Relaxed structures from a DFT study of these cases:
- an O vacancy with added H and OH near the interface of Si4O5N2 on Si(001)
- an O vacancy near the interface of Si4O5N2 on Si(001)

They can include metastable forms and reference structures, such as a clean host or a free molecule. Learned potentials proposed many of the starting structures, and made any amorphous part.

A periodic cell (H8N22O54Si154, charge +1, net moment 1 μB), relaxed in r2SCAN:
238
Lattice="11.5491 0 0 0 11.5491 0 -0.5436 -0.5228 28.8671" pbc="T T T"
O 10.915 7.312 0.167
O 0.392 11.34 0.309
O 3.303 11.317 0.34
Si 10.295 11.418 0.488
Si 2.189 3.542 0.627
Si 9.295 3.846 0.588
O 5.143 6.013 0.6
Si 4.948 11.25 0.626
Si 4.57 7.526 0.657
Si 5.196 3.273 0.822
Si 9.47 7.447 1.005
Si 2.269 7.578 1.017
Si 1.841 11.342 1.123
Si 9.557 1.784 1.818
O 5.56 8.068 1.836
Si 5.466 5.225 2.042
Si 1.784 5.51 2.018
Si 9.541 9.579 1.962
Si 5.487 1.453 2.143
Si 1.828 1.825 2.232
Si 9.366 5.52 2.243
Si 5.532 9.654 2.295
Si 1.811 9.408 2.386
Si 7.583 1.714 3.269
Si 11.349 1.852 3.413
Si 11.398 5.547 3.426
Si 7.38 5.6 3.427
Si 7.612 9.649 3.398
Si 3.638 5.542 3.502
Si 11.328 9.454 3.512
Si 3.691 1.715 3.626
Si 3.68 9.554 3.742
Si 7.494 3.644 4.741
Si 7.492 7.606 4.711
Si 7.581 -0.071 4.827
Si 11.354 7.49 4.81
Si 11.361 11.44 4.79
Si 3.694 3.674 4.921
Si 11.374 3.696 4.865
Si 3.694 7.496 4.875
Si 3.639 11.436 5.055
Si 9.404 7.524 6.133
Si 9.475 -0.113 6.197
Si 1.742 3.673 6.239
Si 5.641 3.661 6.219
Si 9.412 3.691 6.167
Si 1.731 7.527 6.185
Si 5.634 7.548 6.186
Si 5.655 11.421 6.226
Si 1.665 11.428 6.257
Si 9.418 5.622 7.539
Si 1.712 9.465 7.537
Si 9.446 9.468 7.507
Si 1.724 1.773 7.618
Si 5.624 1.76 7.602
Si 9.455 1.785 7.574
Si 1.743 5.62 7.577
Si 5.643 5.618 7.552
Si 5.614 9.474 7.553
Si 3.678 1.747 8.928
Si 7.54 1.747 8.947
Si 3.696 5.628 8.914
Si 7.532 5.624 8.945
Si 11.352 5.628 8.922
Si 3.65 9.489 8.873
Si 7.539 9.479 8.903
Si 11.356 9.477 8.901
Si 11.363 1.771 8.961
Si -0.171 -0.172 10.308
Si 3.661 -0.175 10.287
Si 7.529 -0.176 10.317
Si -0.172 3.693 10.289
Si 3.683 3.675 10.261
Si 7.527 3.675 10.27
Si -0.17 7.579 10.27
Si 3.661 7.588 10.254
Si 7.533 7.575 10.275
Si 9.442 3.642 11.615
Si 1.768 3.659 11.636
Si 5.604 3.675 11.622
Si 9.465 7.601 11.625
Si 5.586 7.653 11.607
Si 1.762 -0.181 11.687
Si 5.572 -0.177 11.66
Si 9.461 -0.172 11.681
Si 1.75 7.554 11.655
Si 9.492 5.613 12.841
Si 5.55 5.685 12.836
Si 5.571 1.746 13.004
Si 9.446 1.75 13.039
Si 1.743 1.75 13.047
Si 1.761 5.585 12.966
Si 1.806 9.453 13.081
Si 5.613 9.511 13.115
Si 9.457 9.479 13.082
Si 7.527 5.781 14.044
Si -0.209 5.452 14.264
Si 3.713 5.657 14.298
Si -0.188 1.696 14.431
Si 7.488 1.726 14.373
Si 3.676 1.785 14.414
Si -0.142 9.403 14.415
Si 3.708 9.446 14.536
Si 7.557 9.622 14.516
Si 7.337 3.861 15.277
Si -0.092 7.36 15.579
Si 7.538 7.552 15.6
Si 3.639 3.77 15.714
Si -0.184 -0.244 15.805
Si 3.711 -0.108 15.817
Si -0.266 3.6 15.816
Si 3.738 7.449 15.869
Si 7.62 -0.009 16.046
Si 9.07 3.87 16.753
Si 5.63 4.436 16.793
Si 9.501 7.098 16.797
Si 1.736 6.73 16.915
Si 5.78 6.79 16.949
H 1.71 1.654 17.044
Si 1.727 4.293 17.017
Si 1.729 0.155 17.055
Si 5.57 -0.026 17.29
N 9.287 5.44 17.416
Si 9.678 -0.032 17.471
O 8.303 2.768 17.77
O 5.342 10.111 18.159
O 6.043 3.951 18.34
H 1.542 7.311 18.255
N 5.649 1.346 18.418
N 9.799 7.643 18.439
O 10.246 1.151 18.491
O 1.999 3.699 18.528
O 6.27 6.952 18.509
O 9.462 10.245 18.457
Si 6.903 2.595 18.602
Si 9.702 6.008 18.96
Si 1.817 -0.036 19.408
O 3.303 8.732 19.448
Si 9.377 8.953 19.436
O 11.125 5.423 19.457
Si 4.397 9.948 19.492
N 3.549 -0.084 19.59
Si 4.536 1.328 19.787
Si 7.129 7.048 19.886
Si 10.847 1.387 20.005
N 1.027 1.523 19.951
Si 1.929 3.055 20.022
N 7.782 8.653 19.997
O 7.412 2.303 20.099
N 8.479 5.913 20.128
N 1.146 10.084 20.192
Si 2.069 8.612 20.544
N 3.486 2.534 20.568
O 1.332 7.11 20.614
O 5.382 9.675 20.748
O 7.532 -0.322 20.799
Si 0.446 5.712 20.803
O 10.309 9.1 20.804
O 10.505 0.079 20.875
O 10.14 2.578 20.86
H 6.137 6.822 20.938
O 1.345 4.321 20.957
Si 6.978 9.726 21.045
Si 7.049 1.172 21.229
Si -0.207 10.303 21.234
N 5.367 1.16 21.338
Si 9.012 5.639 21.737
N 10.752 5.873 22.026
O 2.636 8.939 22.006
H 2.892 0.531 22.081
Si 3.879 1.613 22.07
Si 9.264 2.674 22.251
O 8.626 4.157 22.258
O 8.016 1.642 22.437
O 8.094 6.69 22.563
O 7.261 9.252 22.585
H 2.913 8.329 22.702
O 0.314 10.518 22.763
Si 7.215 7.807 23.316
O 5.629 7.396 23.39
O 10.211 2.404 23.531
O 3.959 2.043 23.645
Si 10.965 6.169 23.715
H 1.251 4.728 23.756
O 10.8 7.755 24.062
Si 0.972 10.936 24.206
H 7.086 4.374 24.348
N 0.873 5.482 24.316
O 2.501 -0.057 24.359
O 3.236 8.038 24.383
O 9.658 5.541 24.464
Si 4.731 7.478 24.731
O 0.091 0.606 24.801
Si 3.577 1.039 24.907
N 7.831 7.748 24.92
Si 10.467 1.693 24.959
N 0.883 9.487 25.119
N 7.123 4.945 25.182
Si 8.393 6.087 25.319
Si 10.903 8.766 25.331
O 4.902 0.261 25.431
O 4.609 6.001 25.411
O 9.789 9.93 25.422
O 9.172 0.935 25.579
Si 2.187 8.509 25.569
N 5.383 8.608 25.842
O 10.891 2.856 25.988
Si 1.352 5.558 25.977
Si 7.066 8.829 26.041
N 7.268 10.548 26.026
O 3.03 1.955 26.126
Si 5.753 5.124 26.188
O 1.806 7.087 26.247
Si 8.893 11.028 26.227
O 2.482 4.477 26.404
Si 5.928 -0.087 26.653
O 10.876 7.932 26.715
O 2.965 9.393 26.66
N 5.106 3.657 26.804
N 8.876 6.16 26.947
Si 3.406 3.284 27.006
N 0.012 5.276 27.026
Si 4.455 9.098 27.184
O 6.492 1.284 27.311
Si -0.411 3.644 27.362
O 6.302 6.018 27.441
Si 10.462 6.531 27.427
O 7.459 8.379 27.561
O 9.231 11.029 27.823
Si 6.088 2.738 27.931
N 5.102 10.533 27.893
Si 7.633 6.793 27.952
O 0.727 2.825 28.164
O 4.362 7.883 28.227
O 9.926 3.646 28.404
O 7.451 3.427 28.467
H 1.208 7.314 28.532
N 3.192 2.973 28.727

A periodic cell (H8N22O54Si154, charge +2), relaxed in r2SCAN:
238
Lattice="11.5491 0 0 0 11.5491 0 -0.5436 -0.5228 28.8671" pbc="T T T"
O 10.914 7.312 0.169
O 0.389 11.341 0.322
O 3.303 11.32 0.354
Si 10.291 11.421 0.484
Si 2.188 3.54 0.62
Si 9.292 3.849 0.585
O 5.144 6.011 0.605
Si 4.95 11.254 0.621
Si 4.574 7.526 0.656
Si 5.194 3.271 0.814
Si 9.468 7.446 0.999
Si 2.271 7.576 1.013
Si 1.839 11.342 1.127
Si 9.554 1.786 1.824
O 5.563 8.07 1.837
Si 5.467 5.223 2.043
Si 1.784 5.509 2.022
Si 9.536 9.578 1.965
Si 5.489 1.456 2.149
Si 1.825 1.829 2.24
Si 9.366 5.522 2.246
Si 5.531 9.653 2.301
Si 1.808 9.4 2.39
Si 7.583 1.713 3.273
Si 11.345 1.852 3.415
Si 11.397 5.543 3.425
Si 7.381 5.597 3.428
Si 7.611 9.65 3.403
Si 3.637 5.535 3.503
Si 11.323 9.456 3.511
Si 3.691 1.713 3.625
Si 3.675 9.55 3.744
Si 7.494 3.644 4.746
Si 7.492 7.605 4.714
Si 7.581 -0.072 4.834
Si 11.356 7.489 4.812
Si 11.361 11.438 4.797
Si 3.693 3.671 4.927
Si 11.373 3.697 4.871
Si 3.695 7.49 4.878
Si 3.641 11.431 5.059
Si 9.404 7.524 6.132
Si 9.473 -0.113 6.202
Si 1.742 3.67 6.241
Si 5.64 3.659 6.221
Si 9.412 3.69 6.169
Si 1.732 7.525 6.185
Si 5.635 7.546 6.187
Si 5.655 11.42 6.229
Si 1.665 11.427 6.261
Si 9.421 5.622 7.539
Si 1.717 9.462 7.541
Si 9.448 9.466 7.508
Si 1.726 1.772 7.622
Si 5.623 1.76 7.606
Si 9.456 1.786 7.578
Si 1.743 5.618 7.578
Si 5.641 5.616 7.554
Si 5.615 9.473 7.555
Si 3.679 1.745 8.931
Si 7.54 1.744 8.947
Si 3.696 5.628 8.915
Si 7.533 5.623 8.943
Si 11.353 5.628 8.922
Si 3.653 9.487 8.877
Si 7.54 9.477 8.903
Si 11.357 9.475 8.9
Si 11.363 1.769 8.962
Si -0.168 -0.174 10.306
Si 3.663 -0.176 10.289
Si 7.531 -0.177 10.315
Si -0.17 3.692 10.286
Si 3.682 3.676 10.261
Si 7.527 3.675 10.267
Si -0.167 7.577 10.268
Si 3.663 7.585 10.254
Si 7.534 7.572 10.272
Si 9.442 3.64 11.611
Si 1.767 3.659 11.637
Si 5.605 3.674 11.62
Si 9.466 7.601 11.622
Si 5.59 7.652 11.608
Si 1.761 -0.182 11.688
Si 5.576 -0.18 11.661
Si 9.463 -0.175 11.676
Si 1.751 7.555 11.655
Si 9.495 5.611 12.834
Si 5.547 5.682 12.834
Si 1.745 1.749 13.044
Si 5.572 1.747 13
Si 9.449 1.747 13.032
Si 1.762 5.587 12.962
Si 1.808 9.452 13.081
Si 5.614 9.51 13.113
Si 9.459 9.479 13.077
Si 7.529 5.78 14.043
Si -0.209 5.453 14.263
Si 3.712 5.657 14.3
Si -0.189 1.695 14.431
Si 7.493 1.724 14.373
Si 3.677 1.784 14.415
Si -0.143 9.404 14.415
Si 3.71 9.447 14.536
Si 7.56 9.622 14.514
Si 7.335 3.859 15.271
Si -0.087 7.36 15.577
Si 7.539 7.552 15.594
Si 3.64 3.768 15.71
Si -0.18 -0.244 15.803
Si 3.711 -0.108 15.817
Si -0.262 3.602 15.809
Si 3.74 7.451 15.869
Si 7.62 -0.01 16.043
Si 9.069 3.871 16.755
Si 5.632 4.438 16.793
Si 9.503 7.098 16.799
Si 1.738 6.732 16.917
H 1.706 1.655 17.035
Si 1.73 4.293 17.02
Si 5.783 6.793 16.95
Si 1.73 0.156 17.06
Si 5.569 -0.025 17.294
N 9.289 5.439 17.413
Si 9.683 -0.031 17.477
O 8.301 2.768 17.764
O 5.341 10.111 18.154
O 6.047 3.952 18.335
H 1.539 7.314 18.256
N 5.648 1.347 18.416
N 9.797 7.643 18.436
O 10.248 1.155 18.489
O 2.001 3.696 18.525
O 6.276 6.952 18.505
O 9.463 10.243 18.452
Si 6.902 2.594 18.603
Si 9.701 6.008 18.962
Si 1.818 -0.035 19.415
O 3.302 8.732 19.444
Si 9.377 8.953 19.438
O 11.127 5.424 19.453
Si 4.397 9.947 19.492
N 3.55 -0.083 19.585
Si 4.536 1.329 19.789
Si 7.129 7.049 19.889
Si 10.848 1.389 20.007
N 1.028 1.524 19.95
Si 1.931 3.056 20.024
N 7.783 8.653 19.996
O 7.414 2.302 20.096
N 8.479 5.913 20.127
N 1.147 10.085 20.192
Si 2.07 8.612 20.544
N 3.487 2.534 20.567
O 1.331 7.111 20.609
O 5.382 9.675 20.745
O 7.532 -0.321 20.795
Si 0.446 5.714 20.801
O 10.31 9.1 20.801
O 10.504 0.078 20.871
O 10.14 2.58 20.859
H 6.132 6.822 20.935
O 1.345 4.322 20.952
Si 6.979 9.727 21.045
Si 7.051 1.172 21.23
Si -0.208 10.304 21.235
N 5.369 1.161 21.337
Si 9.012 5.64 21.738
N 10.752 5.875 22.024
O 2.638 8.94 22.005
H 2.895 0.531 22.08
Si 3.881 1.615 22.071
Si 9.265 2.675 22.252
O 8.625 4.158 22.257
O 8.018 1.642 22.436
O 8.093 6.692 22.561
O 7.261 9.254 22.585
H 2.913 8.329 22.7
O 0.312 10.52 22.763
Si 7.215 7.809 23.315
O 5.629 7.397 23.39
O 10.213 2.405 23.53
O 3.96 2.043 23.646
Si 10.965 6.17 23.714
H 1.253 4.729 23.757
O 10.8 7.754 24.064
Si 0.97 10.938 24.206
H 7.08 4.377 24.346
N 0.872 5.482 24.316
O 2.5 -0.058 24.358
O 3.235 8.041 24.385
O 9.657 5.54 24.462
Si 4.729 7.48 24.73
O 0.091 0.607 24.805
Si 3.575 1.037 24.905
N 7.831 7.748 24.92
Si 10.466 1.694 24.958
N 0.882 9.489 25.121
N 7.122 4.944 25.183
Si 8.392 6.087 25.316
Si 10.902 8.767 25.331
O 4.899 0.26 25.433
O 4.606 6.003 25.412
O 9.788 9.93 25.423
O 9.169 0.938 25.578
Si 2.185 8.511 25.57
N 5.382 8.608 25.843
O 10.885 2.857 25.989
Si 1.351 5.561 25.976
Si 7.066 8.829 26.04
N 7.268 10.549 26.028
O 3.028 1.953 26.127
Si 5.752 5.127 26.186
Si 8.893 11.03 26.223
O 1.804 7.089 26.25
O 2.479 4.479 26.409
Si 5.928 -0.086 26.65
O 10.873 7.935 26.718
O 2.962 9.394 26.665
N 5.104 3.658 26.803
N 8.875 6.158 26.947
Si 3.405 3.284 26.999
N 0.012 5.277 27.029
Si 4.454 9.099 27.182
O 6.493 1.283 27.312
Si -0.415 3.647 27.36
O 6.298 6.017 27.445
Si 10.461 6.532 27.425
O 7.457 8.379 27.562
O 9.232 11.034 27.823
Si 6.088 2.739 27.923
Si 7.63 6.793 27.947
N 5.101 10.535 27.894
O 0.721 2.824 28.165
O 4.363 7.888 28.232
O 9.926 3.649 28.409
O 7.447 3.429 28.472
H 1.206 7.313 28.53
N 3.191 2.97 28.727

A periodic cell (H8N22O54Si154), relaxed in r2SCAN:
238
Lattice="11.5491 0 0 0 11.5491 0 -0.5436 -0.5228 28.8671" pbc="T T T"
O 10.903 7.299 0.163
O 0.392 11.348 0.295
O 3.302 11.323 0.322
Si 10.297 11.416 0.49
Si 2.192 3.551 0.64
Si 9.291 3.845 0.58
O 5.144 6.021 0.591
Si 4.944 11.249 0.622
Si 4.567 7.532 0.651
Si 5.196 3.281 0.821
Si 9.459 7.448 1.003
Si 2.267 7.586 1.011
Si 1.842 11.348 1.116
Si 9.556 1.785 1.809
O 5.547 8.069 1.839
Si 5.465 5.233 2.036
Si 1.784 5.52 2.012
Si 9.545 9.581 1.956
Si 5.483 1.454 2.131
Si 1.831 1.825 2.225
Si 9.364 5.519 2.234
Si 5.529 9.661 2.284
Si 1.813 9.421 2.375
Si 7.579 1.718 3.261
Si 11.348 1.857 3.408
Si 7.378 5.606 3.421
Si 11.396 5.557 3.423
Si 7.611 9.652 3.388
Si 3.639 5.557 3.5
Si 11.333 9.455 3.51
Si 3.692 1.723 3.624
Si 3.682 9.565 3.736
Si 7.491 3.647 4.733
Si 7.491 7.611 4.705
Si 7.577 -0.067 4.818
Si 11.35 7.497 4.808
Si 11.358 11.447 4.782
Si 3.693 3.684 4.911
Si 11.373 3.701 4.856
Si 3.692 7.511 4.869
Si 3.636 11.448 5.047
Si 9.402 7.532 6.134
Si 9.472 -0.106 6.192
Si 1.741 3.681 6.234
Si 5.638 3.67 6.213
Si 9.409 3.699 6.161
Si 1.73 7.534 6.183
Si 5.633 7.556 6.183
Si 5.651 11.426 6.219
Si 1.663 -0.113 6.253
Si 5.644 5.626 7.549
Si 9.414 5.629 7.538
Si 1.706 9.475 7.533
Si 9.44 9.478 7.509
Si 1.721 1.782 7.614
Si 5.621 1.766 7.592
Si 9.449 1.793 7.572
Si 1.742 5.628 7.574
Si 5.612 9.482 7.551
Si 3.678 1.756 8.924
Si 7.53 1.76 8.945
Si 3.695 5.634 8.913
Si 7.529 5.63 8.947
Si 11.352 5.634 8.921
Si 3.645 9.497 8.871
Si 7.533 9.489 8.909
Si 11.355 9.486 8.901
Si 11.361 1.782 8.959
Si -0.175 -0.161 10.31
Si 3.659 -0.167 10.286
Si 7.521 -0.16 10.321
Si -0.176 3.701 10.291
Si 3.686 3.682 10.263
Si 7.515 3.685 10.277
Si -0.174 7.587 10.27
Si 3.66 7.596 10.253
Si 7.528 7.582 10.28
Si 9.434 3.648 11.612
Si 1.77 3.663 11.633
Si 5.596 3.696 11.641
Si 9.462 7.607 11.625
Si 5.581 7.662 11.613
Si 1.763 -0.169 11.687
Si 5.564 -0.159 11.667
Si 9.456 -0.155 11.681
Si 1.748 7.56 11.653
Si 9.475 5.615 12.839
Si 5.536 5.709 12.869
Si 5.563 1.763 13.02
Si 9.449 1.765 13.048
Si 1.757 5.589 12.963
Si 1.745 1.761 13.056
Si 1.807 9.462 13.078
Si 5.615 9.523 13.118
Si 9.45 9.493 13.072
Si 7.523 5.793 14.059
Si -0.217 5.423 14.239
Si 3.685 5.685 14.329
Si -0.183 1.706 14.441
Si 7.49 1.736 14.373
Si 3.67 1.816 14.435
Si -0.15 9.416 14.393
Si 3.711 9.465 14.536
Si 7.561 9.629 14.517
Si 7.334 3.867 15.287
Si -0.111 7.349 15.505
Si 7.544 7.565 15.621
Si -0.175 -0.244 15.805
Si 3.728 -0.091 15.818
Si -0.259 3.608 15.839
Si 3.614 3.806 15.753
Si 3.726 7.489 15.906
Si 7.639 -0.002 16.043
Si 9.072 3.864 16.748
Si 5.627 4.443 16.804
Si 9.519 7.084 16.788
Si 1.682 6.857 16.939
Si 1.745 0.149 17.046
Si 5.778 6.798 16.956
H 1.716 1.648 17.063
Si 1.709 4.356 17.077
Si 5.599 -0.019 17.277
N 9.289 5.437 17.419
Si 9.693 -0.055 17.472
O 8.315 2.768 17.782
O 5.415 10.114 18.147
O 1.26 7.806 18.264
N 5.666 1.346 18.418
O 6.053 3.956 18.351
N 9.906 7.614 18.45
H 0.283 7.816 18.373
O 9.507 10.201 18.445
O 10.243 1.11 18.522
O 6.274 6.954 18.517
Si 6.912 2.599 18.607
O 1.987 3.699 18.564
Si 9.72 5.968 18.964
Si 1.85 -0.093 19.385
O 3.416 8.677 19.383
Si 9.42 8.924 19.439
O 11.12 5.343 19.477
Si 4.456 9.922 19.464
N 3.584 -0.122 19.572
Si 4.553 1.298 19.781
N 1.049 1.463 19.949
Si 7.14 7.038 19.887
Si 10.87 1.328 20.024
Si 1.929 2.999 20.035
N 7.822 8.634 19.984
O 7.417 2.304 20.107
N 8.487 5.905 20.122
N 1.207 10.017 20.164
Si 2.105 8.469 20.391
N 3.495 2.491 20.568
O 1.356 6.976 20.675
O 5.421 9.664 20.741
O 7.565 -0.331 20.773
Si 0.44 5.62 20.834
O 10.365 9.049 20.796
O 10.565 0.014 20.904
O 10.155 2.517 20.878
H 6.151 6.827 20.944
O 1.312 4.216 21.004
Si 7.019 9.716 21.03
Si 7.064 1.155 21.221
Si -0.127 10.237 21.221
N 5.385 1.128 21.335
Si 9.004 5.617 21.738
H 2.683 8.626 21.736
N 10.736 5.83 22.036
H 2.928 0.474 22.08
Si 3.895 1.576 22.066
O 8.605 4.128 22.228
Si 9.262 2.653 22.252
O 8.023 1.61 22.44
O 8.086 6.67 22.559
O 7.305 9.245 22.568
O 0.445 10.424 22.735
Si 7.219 7.803 23.31
O 5.63 7.421 23.368
O 10.193 2.426 23.547
O 3.955 2.028 23.633
Si 10.956 6.15 23.72
H 1.251 4.713 23.751
O 10.804 7.739 24.065
Si 0.988 10.911 24.206
H 7.068 4.38 24.334
N 0.857 5.455 24.316
O 3.22 8.088 24.349
O 2.508 -0.067 24.373
O 9.641 5.53 24.463
O 0.072 0.585 24.72
Si 4.699 7.508 24.69
Si 3.58 1.037 24.911
N 7.83 7.748 24.913
Si 10.471 1.684 24.954
N 0.872 9.487 25.142
N 7.103 4.951 25.167
Si 8.378 6.085 25.318
Si 10.898 8.754 25.336
O 4.91 0.266 25.423
O 4.593 6.023 25.374
O 9.783 9.919 25.415
O 9.184 0.927 25.585
Si 2.191 8.506 25.552
N 5.374 8.616 25.822
O 10.934 2.824 25.987
Si 1.345 5.552 25.971
Si 7.055 8.83 26.03
N 7.266 10.551 26.018
O 3.029 1.958 26.122
Si 5.728 5.143 26.166
O 1.801 7.081 26.224
Si 8.893 11.018 26.229
O 2.475 4.475 26.4
Si 5.929 -0.083 26.653
O 10.863 7.92 26.716
O 2.957 9.384 26.662
N 5.096 3.67 26.792
N 8.862 6.153 26.944
Si 3.401 3.288 27.01
N 0.003 5.267 27.018
Si 4.452 9.1 27.174
O 6.487 1.296 27.3
Si -0.406 3.632 27.361
O 6.286 6.033 27.416
Si 10.45 6.517 27.426
O 7.452 8.38 27.548
O 9.227 11.016 27.822
Si 6.082 2.752 27.924
Si 7.618 6.795 27.947
N 5.1 10.537 27.883
O 0.727 2.828 28.177
O 4.374 7.886 28.221
O 9.91 3.627 28.373
O 7.443 3.441 28.461
H 1.201 7.314 28.525
N 3.191 2.981 28.725

A periodic cell (H8N22O54Si154), relaxed in r2SCAN:
238
Lattice="11.5491 0 0 0 11.5491 0 -0.5436 -0.5228 28.8671" pbc="T T T"
O 10.91 7.306 0.166
O 0.394 11.348 0.299
O 3.307 11.332 0.336
Si 10.3 11.421 0.494
Si 2.191 3.553 0.636
Si 9.295 3.848 0.589
O 5.147 6.022 0.598
Si 4.948 11.256 0.638
Si 4.569 7.532 0.665
Si 5.196 3.281 0.827
Si 9.467 7.449 1.01
Si 2.268 7.586 1.02
Si 1.843 11.351 1.122
Si 9.558 1.787 1.814
O 5.546 8.066 1.856
Si 5.466 5.231 2.042
Si 1.784 5.518 2.014
Si 9.547 9.583 1.959
Si 5.484 1.46 2.142
Si 1.83 1.829 2.225
Si 9.366 5.52 2.241
Si 5.53 9.661 2.295
Si 1.815 9.422 2.38
Si 7.582 1.72 3.267
Si 11.35 1.857 3.411
Si 7.379 5.606 3.426
Si 11.399 5.554 3.426
Si 7.614 9.652 3.392
Si 3.639 5.554 3.503
Si 11.334 9.454 3.511
Si 3.689 1.724 3.628
Si 3.683 9.565 3.743
Si 7.493 3.647 4.737
Si 7.492 7.61 4.708
Si 7.579 -0.067 4.82
Si 11.351 7.495 4.808
Si 11.361 11.446 4.781
Si 3.693 3.683 4.916
Si 11.374 3.7 4.859
Si 3.692 7.508 4.87
Si 3.635 11.448 5.051
Si 9.404 7.527 6.133
Si 9.476 -0.11 6.19
Si 1.741 3.679 6.237
Si 5.639 3.667 6.216
Si 9.411 3.696 6.164
Si 1.73 7.53 6.183
Si 5.633 7.553 6.183
Si 5.652 11.425 6.221
Si 1.663 11.433 6.253
Si 9.416 5.626 7.538
Si 1.706 9.47 7.531
Si 5.612 9.478 7.548
Si 9.444 9.473 7.504
Si 1.72 1.777 7.613
Si 5.623 1.763 7.596
Si 9.453 1.787 7.569
Si 1.741 5.626 7.575
Si 5.645 5.623 7.55
Si 3.676 1.75 8.922
Si 7.538 1.75 8.943
Si 3.695 5.63 8.912
Si 7.531 5.625 8.946
Si 11.352 5.63 8.922
Si 3.644 9.492 8.868
Si 7.537 9.482 8.9
Si 11.355 9.479 8.899
Si 11.362 1.776 8.959
Si -0.176 -0.169 10.307
Si 3.656 -0.173 10.281
Si 7.526 -0.173 10.315
Si -0.176 3.696 10.289
Si 3.683 3.677 10.26
Si 7.525 3.675 10.271
Si -0.174 7.583 10.27
Si 3.659 7.593 10.251
Si 7.532 7.579 10.275
Si 9.439 3.646 11.614
Si 1.766 3.66 11.632
Si 5.602 3.676 11.62
Si 9.463 7.603 11.625
Si 5.583 7.656 11.603
Si 1.759 -0.178 11.683
Si 5.566 -0.175 11.654
Si 9.458 -0.169 11.68
Si 1.748 7.555 11.653
Si 9.486 5.615 12.843
Si 5.552 5.688 12.835
Si 5.567 1.744 13.002
Si 1.739 1.753 13.047
Si 9.444 1.755 13.039
Si 1.758 5.585 12.965
Si 1.801 9.456 13.078
Si 5.611 9.514 13.111
Si 9.453 9.482 13.081
Si 7.523 5.786 14.043
Si -0.213 5.452 14.258
Si 3.714 5.656 14.29
Si -0.191 1.698 14.429
Si 7.486 1.731 14.364
Si 3.674 1.788 14.411
Si -0.146 9.403 14.411
Si 3.706 9.448 14.53
Si 7.553 9.626 14.512
Si 7.334 3.863 15.274
Si -0.103 7.36 15.574
Si 7.534 7.558 15.602
Si 3.638 3.773 15.713
Si -0.19 -0.244 15.806
Si 3.712 -0.106 15.814
Si -0.273 3.602 15.816
Si 3.735 7.448 15.859
Si 7.627 0.001 16.038
Si 9.065 3.87 16.742
Si 5.628 4.441 16.789
Si 9.494 7.1 16.794
Si 1.732 6.727 16.894
Si 5.774 6.792 16.943
Si 1.727 0.148 17.049
Si 1.721 4.29 17.008
H 1.713 1.646 17.063
Si 5.582 -0.006 17.27
N 9.261 5.442 17.41
Si 9.675 -0.039 17.471
O 8.306 2.77 17.774
O 5.382 10.127 18.148
H 1.533 7.313 18.229
O 6.045 3.961 18.342
N 5.65 1.357 18.415
N 9.793 7.632 18.446
O 10.24 1.134 18.51
O 1.995 3.695 18.523
O 6.252 6.963 18.511
O 9.463 10.236 18.46
Si 6.904 2.606 18.598
Si 9.674 5.994 18.953
Si 1.821 -0.047 19.399
O 3.314 8.743 19.371
Si 9.376 8.945 19.437
Si 4.408 9.957 19.447
O 11.079 5.37 19.455
N 3.557 -0.083 19.576
Si 4.536 1.334 19.779
Si 7.113 7.051 19.886
Si 10.851 1.369 20.016
N 1.031 1.512 19.953
Si 1.922 3.054 20.015
N 7.775 8.655 19.999
O 7.405 2.312 20.1
N 8.457 5.914 20.13
N 1.181 10.061 20.206
O 1.262 7.111 20.513
Si 2.086 8.558 20.469
N 3.479 2.532 20.566
O 5.354 9.671 20.744
O 7.515 -0.32 20.79
Si 0.417 5.704 20.777
O 10.316 9.091 20.801
O 10.537 0.06 20.899
O 10.138 2.558 20.868
O 1.333 4.322 20.946
H 6.118 6.836 20.939
Si 6.966 9.727 21.04
Si 7.044 1.178 21.224
Si -0.182 10.274 21.241
N 5.362 1.161 21.334
Si 9.001 5.649 21.738
N 10.743 5.887 22.019
O 2.712 8.545 21.951
H 2.9 0.519 22.074
Si 3.876 1.615 22.065
O 8.622 4.16 22.25
H 3.504 9.04 22.169
Si 9.258 2.676 22.253
O 8.009 1.641 22.435
O 8.076 6.699 22.56
O 7.243 9.262 22.581
O 0.373 10.467 22.761
Si 7.202 7.817 23.323
O 5.613 7.428 23.397
O 10.196 2.416 23.538
O 3.948 2.041 23.639
H 1.339 4.84 23.712
Si 10.964 6.185 23.711
O 10.796 7.772 24.06
Si 0.977 10.925 24.22
H 7.075 4.391 24.338
N 0.859 5.489 24.322
O 2.507 -0.063 24.361
O 3.238 8.092 24.431
O 9.652 5.558 24.455
Si 4.709 7.503 24.741
O 0.086 0.607 24.762
Si 3.576 1.043 24.914
N 7.827 7.76 24.92
Si 10.467 1.696 24.958
N 7.116 4.957 25.174
N 0.877 9.499 25.158
Si 8.387 6.097 25.318
Si 10.899 8.771 25.34
O 4.904 0.268 25.429
O 4.603 6.014 25.404
O 9.784 9.936 25.422
O 9.176 0.938 25.581
Si 2.188 8.52 25.602
N 5.383 8.62 25.856
O 10.908 2.847 25.988
Si 1.347 5.567 25.979
Si 7.063 8.838 26.049
N 7.267 10.558 26.028
O 3.027 1.965 26.124
Si 5.745 5.137 26.183
Si 8.892 11.033 26.235
O 1.799 7.092 26.266
O 2.479 4.483 26.398
Si 5.926 -0.078 26.661
O 10.862 7.93 26.716
O 2.954 9.402 26.708
N 5.103 3.668 26.8
N 8.87 6.159 26.945
Si 3.403 3.295 27.012
N 0.004 5.275 27.019
Si 4.455 9.11 27.201
O 6.49 1.299 27.303
Si -0.409 3.643 27.363
O 6.299 6.031 27.433
Si 10.455 6.527 27.429
O 7.471 8.385 27.562
O 9.23 11.033 27.826
Si 6.085 2.751 27.934
N 5.107 10.547 27.9
Si 7.631 6.797 27.956
O 0.731 2.833 28.167
O 4.383 7.89 28.241
O 9.919 3.64 28.391
O 7.449 3.439 28.465
H 1.204 7.315 28.535
N 3.192 2.984 28.726
